DFT results

Formula & Symmetry & Method & Computed minimum vertical gap between the valence and conduction bands [eV] & Computed band gap with SOC [eV] & ρ_calc [g/cc] & ΔE vs. competing phases [meV/atom] & observed \\
\hline
orthorhombic In2TiO5 & Pnma, no. 62 & HSE06 & 3.77 & 3.74 & 6.28 & 9 & density 6280 kg/m³ \\